Relaxed structures from a DFT study of interstitial N at the C core of the Lomer edge dislocation in SiC (F-43m)

They can include metastable forms and reference structures, such as a clean host or a free molecule. Learned potentials proposed many of the starting structures, and made any amorphous part.

The defect in the dipole's cell (C280NSi280, charge -1), relaxed in r2SCAN:
561
Lattice="15.3561 -15.482 -1.5404 15.3562 15.482 1.5401 0 0 12.3218" pbc="T T T"
Si 15.327 -13.81 0
C 16.981 -12.718 0
C 13.93 -12.641 -0.001
Si 15.761 -9.384 0.006
Si 18.835 -9.436 0.003
Si 12.748 -9.309 0.007
Si 9.728 -9.221 -0.002
C 20.433 -8.351 0.003
C 14.284 -8.256 0.006
C 17.321 -8.297 0.005
C 8.187 -8.207 -0.001
C 11.267 -8.214 0.001
Si 6.648 -5.168 0.002
Si 9.723 -5.167 0.001
Si 12.73 -5.074 0.002
Si 15.726 -4.987 0.003
Si 18.808 -4.952 0.006
Si 21.945 -4.894 0.01
Si 25.109 -4.88 0.002
C 8.185 -4.181 0.001
C 5.178 -4.064 0.002
C 11.191 -4.063 0.001
C 14.156 -3.909 0.002
C 17.204 -3.863 0.004
C 20.319 -3.802 0.008
C 26.75 -3.79 0.002
C 23.509 -3.717 0.015
Si 7.04 -1.042 0.001
Si 9.336 -1.041 0.001
Si 4.186 -0.676 0.001
Si 12.192 -0.675 0
Si 1.137 -0.575 -0.001
Si 15.238 -0.58 0
Si 18.337 -0.516 0
Si 28.744 -0.497 -0.007
Si 21.527 -0.37 -0.006
Si 25.527 -0.38 -0.019
C 15.076 -14.897 1.541
Si 14.083 -11.557 1.541
Si 17.132 -11.625 1.541
C 18.766 -10.558 1.541
C 15.673 -10.483 1.541
C 12.683 -10.371 1.541
Si 8.186 -7.195 1.542
Si 11.268 -7.192 1.541
Si 14.291 -7.189 1.542
Si 17.328 -7.186 1.543
Si 20.432 -7.203 1.544
Si 23.539 -7.203 1.542
C 6.641 -6.185 1.541
C 9.73 -6.183 1.541
C 12.773 -6.122 1.542
C 15.788 -6.078 1.543
C 18.864 -6.075 1.544
C 21.98 -6.042 1.546
Si 8.187 -3.177 1.541
Si 5.251 -3.019 1.541
Si 11.123 -3.018 1.541
Si 14.037 -2.822 1.541
Si 17.089 -2.758 1.542
Si 20.244 -2.669 1.542
Si 26.833 -2.661 1.539
Si 23.526 -2.541 1.541
C 6.771 -2.051 1.541
C 9.602 -2.051 1.541
C 3.933 -1.758 1.541
C 12.441 -1.759 1.54
C 15.458 -1.67 1.541
C 18.551 -1.612 1.541
C 28.532 -1.596 1.535
C 21.762 -1.483 1.539
C 25.321 -1.478 1.537
Si 6.243 1.438 1.541
Si 10.139 1.436 1.54
Si 3.059 1.603 1.541
Si 13.322 1.598 1.54
Si 16.408 1.66 1.541
Si 19.429 1.752 1.54
Si 27.662 1.768 1.527
Si 22.255 2.07 1.538
Si 24.842 2.074 1.538
C 8.187 2.412 1.541
C 4.788 2.658 1.541
C 11.59 2.659 1.54
C 14.754 2.761 1.54
C 17.807 2.83 1.54
C 20.7 3.038 1.54
C 26.394 3.05 1.539
C 23.548 3.306 1.536
Si 6.624 5.95 1.542
Si 9.751 5.949 1.541
Si 12.897 6.043 1.54
Si 15.976 6.086 1.541
Si 18.988 6.158 1.542
Si 22.006 6.254 1.536
C 8.186 7.115 1.542
C 11.295 7.136 1.541
C 14.412 7.183 1.541
C 17.45 7.219 1.542
C 20.464 7.261 1.539
Si 18.997 10.405 1.542
Si 12.908 10.538 1.541
Si 15.994 10.503 1.537
C 14.511 11.641 1.533
C 17.569 11.576 1.541
Si 15.327 -13.81 3.082
C 16.981 -12.718 3.082
C 13.93 -12.641 3.083
Si 15.761 -9.384 3.076
Si 18.835 -9.438 3.08
Si 12.748 -9.309 3.075
Si 9.728 -9.221 3.085
C 20.433 -8.354 3.08
C 14.284 -8.257 3.077
C 17.321 -8.299 3.078
C 8.187 -8.208 3.084
C 11.268 -8.214 3.082
Si 6.649 -5.168 3.081
Si 9.724 -5.166 3.081
Si 12.733 -5.073 3.081
Si 15.731 -4.985 3.081
Si 18.818 -4.947 3.082
Si 21.958 -4.883 3.081
Si 25.117 -4.876 3.081
C 8.186 -4.181 3.081
C 5.179 -4.063 3.081
C 11.193 -4.062 3.081
C 14.16 -3.907 3.081
C 17.212 -3.859 3.082
C 20.334 -3.792 3.082
C 26.749 -3.784 3.081
C 23.538 -3.692 3.081
Si 7.039 -1.041 3.081
Si 9.337 -1.04 3.081
Si 4.183 -0.675 3.081
Si 12.195 -0.675 3.081
Si 1.132 -0.577 3.081
Si 15.245 -0.581 3.081
Si 18.348 -0.516 3.082
Si 28.739 -0.506 3.081
Si 21.543 -0.371 3.082
Si 25.541 -0.369 3.081
C 5.902 0.378 3.081
C 10.476 0.377 3.08
C 2.806 0.519 3.081
C 13.573 0.516 3.08
C 16.66 0.576 3.081
C 19.757 0.67 3.081
C 27.335 0.682 3.081
C 22.728 1.059 3.082
C 24.367 1.062 3.082
Si 8.188 3.583 3.081
Si 4.914 3.765 3.081
Si 11.463 3.766 3.08
Si 14.601 3.854 3.08
Si 17.65 3.917 3.081
Si 20.606 4.088 3.082
Si 26.486 4.098 3.081
Si 23.546 4.27 3.082
C 6.599 4.787 3.081
C 9.777 4.787 3.08
C 12.966 4.926 3.08
C 16.061 4.995 3.08
C 19.051 5.103 3.081
C 22.016 5.254 3.082
C 25.074 5.258 3.082
Si 11.293 8.286 3.081
Si 14.402 8.295 3.081
Si 17.439 8.288 3.08
Si 20.461 8.283 3.082
C 12.863 9.414 3.081
C 15.94 9.408 3.079
C 18.956 9.357 3.082
C 9.74 9.451 3.082
Si 14.636 12.736 3.079
Si 17.693 12.662 3.081
C 16.273 13.818 3.08
C 15.086 -14.891 4.626
Si 17.146 -11.619 4.618
Si 14.113 -11.533 4.609
C 18.774 -10.554 4.62
C 15.693 -10.469 4.614
C 12.705 -10.354 4.61
Si 8.187 -7.192 4.622
Si 11.272 -7.191 4.621
Si 14.291 -7.192 4.618
Si 17.328 -7.188 4.618
Si 20.432 -7.204 4.618
Si 23.54 -7.204 4.62
C 6.64 -6.184 4.622
C 9.732 -6.182 4.621
C 12.776 -6.122 4.62
C 15.788 -6.08 4.619
C 18.864 -6.076 4.618
C 21.98 -6.042 4.617
Si 8.187 -3.177 4.621
Si 5.251 -3.019 4.621
Si 11.123 -3.019 4.621
Si 14.037 -2.822 4.621
Si 17.089 -2.759 4.622
Si 20.244 -2.669 4.622
Si 26.833 -2.661 4.623
Si 23.526 -2.541 4.623
C 6.771 -2.051 4.621
C 9.602 -2.051 4.621
C 3.933 -1.758 4.622
C 12.441 -1.759 4.621
C 15.458 -1.67 4.621
C 18.551 -1.612 4.623
C 28.532 -1.596 4.627
C 21.762 -1.483 4.625
C 25.321 -1.478 4.626
Si 6.243 1.438 4.621
Si 10.139 1.436 4.62
Si 3.059 1.603 4.622
Si 13.322 1.598 4.62
Si 16.409 1.66 4.621
Si 19.429 1.752 4.622
Si 27.662 1.768 4.635
Si 22.255 2.07 4.626
Si 24.842 2.074 4.625
C 8.188 2.412 4.62
C 4.788 2.658 4.622
C 11.59 2.659 4.62
C 14.754 2.761 4.62
C 17.807 2.83 4.621
C 20.7 3.038 4.623
C 26.394 3.05 4.624
C 23.548 3.306 4.627
Si 6.625 5.949 4.621
Si 9.752 5.949 4.621
Si 12.898 6.043 4.62
Si 15.976 6.086 4.62
Si 18.987 6.158 4.62
Si 22.006 6.254 4.627
C 8.187 7.114 4.621
C 11.296 7.136 4.62
C 14.413 7.183 4.62
C 17.45 7.22 4.62
C 20.465 7.261 4.624
Si 18.997 10.406 4.621
Si 12.909 10.54 4.621
Si 15.997 10.499 4.621
C 14.516 11.633 4.621
C 17.569 11.576 4.621
C 13.996 -12.596 6.145
C 23.509 -3.718 6.148
Si 15.369 -13.794 6.16
C 17.008 -12.708 6.16
Si 15.767 -9.382 6.158
Si 18.84 -9.435 6.16
Si 12.754 -9.308 6.157
Si 9.732 -9.215 6.163
C 20.436 -8.35 6.16
C 14.289 -8.256 6.159
C 17.325 -8.296 6.159
C 8.188 -8.205 6.162
C 11.273 -8.212 6.161
Si 6.648 -5.168 6.161
Si 9.724 -5.166 6.161
Si 12.731 -5.075 6.161
Si 15.726 -4.989 6.16
Si 18.808 -4.953 6.158
Si 21.945 -4.894 6.153
Si 25.109 -4.88 6.16
C 8.185 -4.181 6.161
C 5.178 -4.063 6.161
C 11.193 -4.063 6.161
C 14.157 -3.909 6.161
C 17.204 -3.864 6.159
C 20.318 -3.803 6.155
C 26.75 -3.79 6.16
Si 7.04 -1.042 6.161
Si 9.336 -1.041 6.161
Si 4.186 -0.676 6.162
Si 12.192 -0.675 6.161
Si 1.137 -0.575 6.163
Si 15.238 -0.581 6.162
Si 18.337 -0.516 6.164
Si 28.744 -0.497 6.17
Si 21.527 -0.37 6.17
Si 25.528 -0.38 6.182
C 5.905 0.378 6.162
C 10.473 0.377 6.161
C 2.812 0.521 6.163
C 13.568 0.517 6.161
C 16.652 0.578 6.162
C 19.747 0.672 6.164
C 27.351 0.698 6.212
C 22.733 1.052 6.171
C 24.37 1.058 6.175
Si 8.19 3.584 6.16
Si 4.92 3.767 6.161
Si 11.462 3.767 6.16
Si 14.597 3.856 6.16
Si 17.643 3.92 6.159
Si 20.597 4.093 6.161
Si 26.515 4.117 6.152
Si 23.554 4.25 6.182
C 6.602 4.788 6.161
C 9.777 4.788 6.16
C 12.964 4.927 6.16
C 16.057 4.997 6.159
C 19.046 5.107 6.159
C 22.023 5.243 6.172
C 25.078 5.251 6.17
Si 11.293 8.286 6.161
Si 14.402 8.295 6.161
Si 17.439 8.288 6.162
Si 20.459 8.286 6.163
C 12.864 9.414 6.161
C 15.94 9.408 6.163
C 18.955 9.359 6.162
C 9.74 9.451 6.16
Si 14.636 12.736 6.164
Si 17.693 12.663 6.162
C 16.273 13.818 6.163
C 25.248 -1.588 7.645
C 15.157 -14.883 7.702
Si 17.154 -11.616 7.702
Si 14.123 -11.527 7.702
C 18.78 -10.551 7.702
C 15.7 -10.466 7.702
C 12.71 -10.353 7.702
Si 8.187 -7.191 7.702
Si 11.273 -7.191 7.702
Si 14.291 -7.192 7.702
Si 17.327 -7.188 7.702
Si 20.431 -7.202 7.701
Si 23.536 -7.203 7.701
C 6.64 -6.183 7.702
C 9.733 -6.182 7.702
C 12.776 -6.122 7.702
C 15.787 -6.081 7.701
C 18.862 -6.075 7.701
C 21.977 -6.039 7.7
Si 8.186 -3.178 7.701
Si 5.252 -3.021 7.701
Si 11.12 -3.02 7.701
Si 14.028 -2.825 7.701
Si 17.069 -2.765 7.699
Si 20.208 -2.684 7.693
Si 26.821 -2.673 7.702
Si 23.468 -2.577 7.681
C 6.771 -2.052 7.701
C 9.6 -2.052 7.701
C 3.936 -1.758 7.702
C 12.435 -1.759 7.702
C 15.443 -1.671 7.702
C 18.518 -1.616 7.702
C 28.52 -1.56 7.728
C 21.694 -1.497 7.698
Si 6.253 1.439 7.701
Si 10.134 1.437 7.701
Si 3.079 1.607 7.702
Si 13.312 1.6 7.7
Si 16.39 1.665 7.701
Si 19.398 1.758 7.701
Si 27.766 1.836 7.719
Si 22.22 2.069 7.69
Si 24.951 2.089 7.68
C 8.189 2.412 7.701
C 4.8 2.66 7.702
C 11.585 2.66 7.7
C 14.744 2.764 7.7
C 17.789 2.837 7.699
C 20.678 3.047 7.696
C 26.468 3.09 7.691
C 23.573 3.251 7.732
Si 9.751 5.95 7.701
Si 6.626 5.95 7.701
Si 12.896 6.044 7.701
Si 15.975 6.087 7.701
Si 18.988 6.158 7.702
Si 22.006 6.258 7.706
C 8.187 7.115 7.701
C 11.295 7.136 7.701
C 14.412 7.184 7.701
C 17.45 7.218 7.702
C 20.463 7.263 7.703
Si 18.996 10.406 7.702
Si 12.908 10.538 7.701
Si 15.994 10.502 7.705
C 14.511 11.641 7.71
C 17.569 11.576 7.702
Si 15.369 -13.794 9.244
C 17.008 -12.708 9.243
Si 15.767 -9.381 9.246
Si 18.839 -9.435 9.244
Si 12.754 -9.308 9.247
Si 9.732 -9.215 9.241
C 14.288 -8.256 9.244
C 17.325 -8.296 9.244
C 20.435 -8.35 9.243
C 8.188 -8.205 9.242
C 11.273 -8.212 9.243
Si 6.648 -5.168 9.242
Si 9.723 -5.167 9.242
Si 12.73 -5.075 9.242
Si 15.723 -4.989 9.243
Si 18.805 -4.953 9.243
Si 21.939 -4.89 9.243
Si 25.103 -4.88 9.242
C 8.185 -4.181 9.242
C 5.178 -4.063 9.242
C 11.191 -4.063 9.242
C 14.155 -3.909 9.242
C 17.199 -3.863 9.243
C 20.312 -3.799 9.243
C 26.741 -3.789 9.242
C 23.507 -3.706 9.242
Si 7.043 -1.044 9.242
Si 9.335 -1.043 9.242
Si 4.202 -0.676 9.242
Si 12.18 -0.676 9.242
Si 25.033 -0.697 9.241
Si 1.179 -0.573 9.242
Si 15.205 -0.581 9.242
Si 18.245 -0.521 9.242
Si 21.276 -0.41 9.243
Si 28.81 -0.43 9.242
C 5.915 0.379 9.242
C 10.466 0.378 9.241
C 23.644 0.42 9.239
C 2.839 0.524 9.242
C 13.55 0.518 9.241
C 16.602 0.581 9.241
C 19.606 0.669 9.242
N 27.767 0.948 9.242
C 22.353 1.024 9.243
C 24.947 1.114 9.243
Si 8.191 3.584 9.242
Si 4.924 3.768 9.242
Si 11.46 3.767 9.241
Si 14.594 3.857 9.241
Si 17.641 3.921 9.242
Si 20.601 4.092 9.243
Si 26.514 4.127 9.242
Si 23.559 4.258 9.243
C 6.604 4.789 9.242
C 9.776 4.789 9.241
C 12.962 4.928 9.241
C 16.055 4.998 9.241
C 19.047 5.105 9.242
C 22.024 5.245 9.243
C 25.081 5.261 9.242
Si 11.29 8.286 9.242
Si 14.401 8.294 9.242
Si 17.439 8.287 9.242
Si 20.459 8.286 9.242
C 12.861 9.414 9.242
C 15.94 9.406 9.243
C 18.954 9.359 9.242
C 9.735 9.451 9.242
Si 17.695 12.661 9.242
C 16.278 13.82 9.244
C 13.996 -12.596 9.259
Si 14.63 12.749 9.253
C 15.086 -14.891 10.778
Si 17.146 -11.618 10.786
Si 14.113 -11.533 10.795
C 18.775 -10.553 10.784
C 15.693 -10.468 10.791
C 12.705 -10.354 10.794
Si 8.186 -7.192 10.782
Si 11.271 -7.191 10.783
Si 14.29 -7.192 10.785
Si 17.326 -7.188 10.785
Si 20.43 -7.202 10.784
Si 23.536 -7.203 10.783
C 6.64 -6.183 10.783
C 9.731 -6.182 10.783
C 12.774 -6.122 10.784
C 15.786 -6.08 10.785
C 18.861 -6.075 10.785
C 21.976 -6.04 10.785
Si 8.186 -3.178 10.783
Si 5.252 -3.021 10.783
Si 11.12 -3.02 10.783
Si 14.028 -2.824 10.783
Si 17.07 -2.764 10.786
Si 20.208 -2.684 10.793
Si 26.821 -2.672 10.782
Si 23.469 -2.576 10.805
C 6.771 -2.052 10.783
C 9.6 -2.052 10.783
C 3.936 -1.758 10.782
C 12.434 -1.759 10.782
C 15.443 -1.67 10.782
C 18.519 -1.616 10.783
C 25.247 -1.587 10.839
C 28.519 -1.56 10.757
C 21.694 -1.497 10.787
Si 6.253 1.439 10.783
Si 10.134 1.437 10.782
Si 3.079 1.607 10.783
Si 13.312 1.6 10.782
Si 16.39 1.665 10.783
Si 19.398 1.758 10.783
Si 27.766 1.837 10.765
Si 22.22 2.069 10.795
Si 24.951 2.09 10.805
C 8.189 2.412 10.783
C 4.8 2.66 10.783
C 11.585 2.66 10.781
C 14.744 2.764 10.782
C 17.789 2.837 10.784
C 20.678 3.047 10.789
C 26.468 3.091 10.794
C 23.573 3.252 10.753
Si 9.75 5.95 10.782
Si 6.626 5.95 10.783
Si 12.896 6.043 10.782
Si 15.975 6.086 10.782
Si 18.988 6.157 10.783
Si 22.006 6.258 10.779
C 8.186 7.116 10.782
C 11.294 7.136 10.782
C 14.411 7.183 10.782
C 17.45 7.218 10.782
C 20.463 7.263 10.781
Si 18.996 10.406 10.782
Si 12.906 10.538 10.782
Si 15.995 10.5 10.782
C 14.512 11.635 10.782
C 17.568 11.576 10.782
C 5.905 0.378 12.322
C 10.473 0.377 12.322
C 2.812 0.521 12.322
C 13.568 0.517 12.321
C 16.652 0.578 12.321
C 19.747 0.672 12.32
C 27.351 0.698 12.272
C 22.733 1.052 12.315
C 24.37 1.058 12.31
Si 8.189 3.584 12.323
Si 4.92 3.768 12.324
Si 11.461 3.767 12.322
Si 14.596 3.856 12.323
Si 17.643 3.92 12.324
Si 20.597 4.093 12.324
Si 26.515 4.118 12.332
Si 23.554 4.25 12.304
C 6.602 4.788 12.324
C 9.776 4.788 12.322
C 12.963 4.927 12.322
C 16.057 4.997 12.323
C 19.046 5.107 12.326
C 22.023 5.243 12.313
C 25.078 5.252 12.315
Si 11.29 8.286 12.322
Si 14.401 8.294 12.322
Si 17.439 8.287 12.323
Si 20.459 8.285 12.322
C 12.861 9.414 12.322
C 15.94 9.406 12.322
C 18.954 9.358 12.323
C 9.735 9.451 12.323
Si 14.63 12.749 12.312
Si 17.695 12.661 12.323
C 16.278 13.82 12.321
